crystal  system  theory  remark  result
amorphous SiO2 with 4.1 OH per nm²  reaction O-H* + Mo(C6H6)2 → O-Mo(C6H6)(C6H6·H)* at a full inhibitor layer of (dimethylamino)trimethylsilane (bound by SiMe3(NMe2) + H* → SiC3H9* + C2H7N; 2.8 per nm²), less one molecule per cell,, 1.45 nm² cell, gas at 10 Pa  transition-state theory on HSE06-D3(BJ)//r²SCAN+rVV10  not checked against measurements; a structure isn't fully relaxed; one patch of a glass that a learned potential made; the product can fall back, so it assumes a further step that takes 1 s; the slab has a lower form; with estimated vibrations  log10 of the net rate per site in s⁻¹ at 150 °C, ignoring competing reactions -19.1; log10 of the net rate per site in s⁻¹ at 250 °C, ignoring competing reactions -16.9; log10 of the net rate per site in s⁻¹ at 350 °C, ignoring competing reactions -16.4
amorphous Si3N4 with 4.3 NH2 and 4.3 NH per 100 Å² of surface  reaction [C11H19O2]* + Mo(CO)6 → [C11H19O2]Mo(CO)5* + CO at a full inhibitor layer of 2,2,6,6-tetramethyl-3,5-heptanedione (enol) (bound by Hthd + NH2* → C11H19O2* + NH3; 1.7 per nm²), cell footprint 1.16 nm², gas pressure set to 10 Pa  transition-state theory on rev-vdW-DF2//r²SCAN+rVV10  not checked against measurements; its edge-sharing tetrahedra may be unusually reactive; one patch of a glass that a learned potential made; the slab has a lower form; with estimated vibrations  log10 of the net rate per site in s⁻¹ at 150 °C, ignoring competing reactions -20.9; log10 of the net rate per site in s⁻¹ at 250 °C, ignoring competing reactions -17.0; log10 of the net rate per site in s⁻¹ at 350 °C, ignoring competing reactions -14.3
amorphous Al2O3 with 7.2 OH/nm²  reaction MoCl5 → MoCl4* + Cl* at a full inhibitor layer of phenol (bound by phenol + OH* → C6H5O* + H2O; 3.6 per nm²), less one molecule per cell,, cell footprint 1.11 nm², gas pressure set to 10 Pa  transition-state theory on HSE06-D3(BJ)//r²SCAN+rVV10  not checked against measurements; from a constrained structure, not a true saddle; one patch of a glass that a learned potential made; the product can fall back, so it assumes a further step that takes 1 s; the slab has a lower form; with estimated vibrations  log10 of the net rate per site in s⁻¹ at 250 °C, ignoring competing reactions -10.0; log10 of the net rate per site in s⁻¹ at 400 °C, ignoring competing reactions -10.0; log10 of the net rate per site in s⁻¹ at 550 °C, ignoring competing reactions -10.7
W (110), bare  reaction HfCl4 → HfCl3* + Cl* at a full inhibitor layer of methanesulfonic acid (bound by MeSO3H → CH3SO3* + ½ H2; 6.1 per nm²), less one molecule per cell,, cell footprint 1.48 nm², gas pressure set to 10 Pa  transition-state theory on rev-vdW-DF2//r²SCAN+rVV10  not checked against measurements; from a constrained structure, not a true saddle; the inhibitors move aside, over an unknown barrier; the product can fall back, so it assumes a further step that takes 1 s; the top may be a constrained point on the way into the layer; with estimated vibrations  log10 of the net rate per site in s⁻¹ at 150 °C, ignoring competing reactions -2.3; log10 of the net rate per site in s⁻¹ at 250 °C, ignoring competing reactions -4.6; log10 of the net rate per site in s⁻¹ at 350 °C, ignoring competing reactions -6.0
Mo (110), bare  reaction Mo(PhEt)2 → C16H19Mo* + H* (by C-H scission; Mo(PhEt)2 = bis(ethylbenzene)molybdenum) at a full inhibitor layer of butanal (bound by butanal → C4H7O* + ½ H2; 5.9 per nm²), cell footprint 1.54 nm², gas pressure set to 10 Pa  transition-state theory on optB88-vdW//r²SCAN+rVV10  not checked against measurements; an unconfirmed saddle; assumes that the H is carried off; with estimated vibrations  log10 of the net rate per site in s⁻¹ at 150 °C, ignoring competing reactions -26.7; log10 of the net rate per site in s⁻¹ at 250 °C, ignoring competing reactions -22.1; log10 of the net rate per site in s⁻¹ at 350 °C, ignoring competing reactions -18.8
Ru (0001), bare  reaction Ru(tmm)(CO)3 → Ru(tmm)(CO)2* + CO* (Ru(tmm)(CO)3 = tricarbonyl(trimethylenemethane)ruthenium) at a full inhibitor layer of benzenethiol (bound by PhSH → C6H5* + S* + ½ H2; 1.9 per nm²), less one molecule per cell,, cell footprint 1.57 nm², gas pressure set to 10 Pa  transition-state theory on r²SCAN+rVV10  not checked against measurements; from a constrained structure, not a true saddle; the product can fall back, so it assumes a further step that takes 1 s; with estimated vibrations  log10 of the net rate per site in s⁻¹ at 150 °C, ignoring competing reactions 0.6; log10 of the net rate per site in s⁻¹ at 250 °C, ignoring competing reactions 0.5; log10 of the net rate per site in s⁻¹ at 350 °C, ignoring competing reactions 0.4
bare Cu(111)  reaction Ru(tmm)(CO)3 → Ru(tmm)(CO)2* + CO* (Ru(tmm)(CO)3 = tricarbonyl(trimethylenemethane)ruthenium) at a full inhibitor layer of butanethiol (bound by BuSH → C4H9S* + ½ H2; 6.1 per nm²), 1.48 nm² cell, gas at 10 Pa  transition-state theory on r²SCAN+rVV10  not checked against measurements; a structure isn't fully relaxed; a surface atom is drawn up, over an unknown barrier; from a constrained structure, not a true saddle; the final products' energy is unknown; the inhibitors move aside, over an unknown barrier; with estimated vibrations  log10 of the net rate per site in s⁻¹ at 150 °C, ignoring competing reactions -48.2; log10 of the net rate per site in s⁻¹ at 250 °C, ignoring competing reactions -39.1; log10 of the net rate per site in s⁻¹ at 350 °C, ignoring competing reactions -32.9
amorphous HfO2 with 6.7 OH/nm²  reaction O-[C3H9Si]* + HfI4 → O-HfI3* + [C3H9Si]I at a full inhibitor layer of (dimethylamino)trimethylsilane (bound by SiMe3(NMe2) + H* → SiC3H9* + C2H7N; 2.5 per nm²), less one molecule per cell,, cell footprint 1.19 nm², gas pressure set to 10 Pa  transition-state theory on HSE06-D3(BJ)//r²SCAN+rVV10  not checked against measurements; one patch of a glass that a learned potential made; with estimated vibrations  log10 of the net rate per site in s⁻¹ at 150 °C, ignoring competing reactions -5.7; log10 of the net rate per site in s⁻¹ at 250 °C, ignoring competing reactions -2.1; log10 of the net rate per site in s⁻¹ at 350 °C, ignoring competing reactions 0.1
bare (100) face of TiN  reaction RuO4 → RuO3* + O* at a full inhibitor layer of 1,2,4-triazole (bound by triazole → C2H2N3* + ½ H2; 5.6 per nm²), cell footprint 1.78 nm², gas pressure set to 10 Pa  transition-state theory on r²SCAN+rVV10  not checked against measurements; from a constrained structure, not a true saddle; the top may be a constrained point on the way into the layer; with estimated vibrations  log10 of the net rate per site in s⁻¹ at 150 °C, ignoring competing reactions -6.7; log10 of the net rate per site in s⁻¹ at 250 °C, ignoring competing reactions -5.3; log10 of the net rate per site in s⁻¹ at 350 °C, ignoring competing reactions -4.3
amorphous Ta2O5 with 4.7 OH/nm²  reaction O-H* + MoO2Cl2 → O-MoO2Cl* + HCl at a full inhibitor layer of (dimethylamino)trimethylsilane (bound by SiMe3(NMe2) + H* → SiC3H9* + C2H7N; 3.9 per nm²), cell footprint 1.27 nm², gas pressure set to 10 Pa  transition-state theory on r²SCAN+rVV10  not checked against measurements; from a constrained structure, not a true saddle; one patch of a glass that a learned potential made; the constraint may raise the top; the slab has a lower form; the true top may be higher; with estimated vibrations  log10 of the net rate per site in s⁻¹ at 250 °C, ignoring competing reactions -21.4; log10 of the net rate per site in s⁻¹ at 400 °C, ignoring competing reactions -17.0; log10 of the net rate per site in s⁻¹ at 550 °C, ignoring competing reactions -14.2
Si0.5Ge0.5(100)-2×1 surface with one hydrogen atom bonded to each end of every dimer  reaction Ge-H* + BuSH → Ge-SBu* + H2 (BuSH = butanethiol), cell footprint 1.22 nm², gas pressure set to 10 Pa  transition-state theory on optB88-vdW//r²SCAN+rVV10  r2SCAN+rVV10 missed its lab check on sticking probabilities; one random arrangement of the alloy; with estimated vibrations  log10 of the net rate per site in s⁻¹ at 150 °C, ignoring competing reactions -13.4; log10 of the net rate per site in s⁻¹ at 250 °C, ignoring competing reactions -11.0; log10 of the net rate per site in s⁻¹ at 350 °C, ignoring competing reactions -9.4; log10 of the net rate per site in s⁻¹ at 450 °C, ignoring competing reactions -8.2
amorphous MoO3 with 4.1 OH per nm² (a model of molybdenum's native oxide)  reaction O-H* + Mo(cht)(CO)3 → O-Mo(CO)3(cht·H)* (Mo(cht)(CO)3 = tricarbonyl(cycloheptatriene)molybdenum), 1.46 nm² cell, gas at 10 Pa  transition-state theory on rev-vdW-DF2//r²SCAN+rVV10  this method missed its lab check on sticking probabilities; an electron probably moves on adsorption; its electronic state is in doubt; one patch of a glass that a learned potential made; with estimated vibrations  log10 of the net rate per site in s⁻¹ at 150 °C, ignoring competing reactions -16.0; log10 of the net rate per site in s⁻¹ at 250 °C, ignoring competing reactions -13.4; log10 of the net rate per site in s⁻¹ at 350 °C, ignoring competing reactions -11.6; log10 of the net rate per site in s⁻¹ at 450 °C, ignoring competing reactions -10.3
silicon (100) surface, 2×1 dimer reconstruction, with one hydrogen atom on each dimer atom  reaction Si-H* + GeCl4 → Si-Cl* + GeHCl3, cell footprint 1.18 nm², gas pressure set to 10 Pa  transition-state theory on optB88-vdW//r²SCAN+rVV10  r2SCAN+rVV10 missed its lab check on sticking probabilities  log10 of the net rate per site in s⁻¹ at 150 °C, ignoring competing reactions -9.3; log10 of the net rate per site in s⁻¹ at 250 °C, ignoring competing reactions -7.4; log10 of the net rate per site in s⁻¹ at 350 °C, ignoring competing reactions -6.1; log10 of the net rate per site in s⁻¹ at 450 °C, ignoring competing reactions -5.1